Computed values

We ran r2SCAN ΔSCF on the O atom (of those within 4 Å) whose 1s level changes most at an O vacancy (charge +2) in low-density non-crystalline InGaZnO₄ (mass density 5.53 g/cm³) (remark: not checked against measurements; a learned potential made the glass; some sites include a lasting rearrangement of the glass) and found that its 1σ scatter in ΔEB(O 1s) over 32 sites is 0.58 eV.
We ran HSE06 ΔSCF on r2SCAN geometries on a hydroxyl's O at interstitial H (charge +1) in In-Ga-O in the amorphous phase (In:Ga at. ratio 1:1) (remark: a learned potential made the glass; some sites include a lasting rearrangement of the glass) and found that its 1σ scatter in ΔEB(O 1s) over 16 sites is 0.40 eV.
We ran r2SCAN ΔSCF on the O atom (of those within 4 Å) whose 1s level changes most at interstitial H (charge -1) in amorphous In-Ga oxide (In:Ga = 1:5) (remark: not checked against measurements; a learned potential made the glass; some sites include a lasting rearrangement of the glass; most sites probably have a lower form) and found that its 1σ scatter in ΔEB(O 1s) over 8 sites is 0.38 eV.